Calculated properties

formula  space group  functional  remark  mixing energy relative to Ge2SSe and Ge2STe in the Pmn21 structure [meV/atom]
ordered GeS0.5Te0.375Se0.125  Cm  DFT (LDA)  doubtful: it includes the strain energy of another functional's geometry  6.722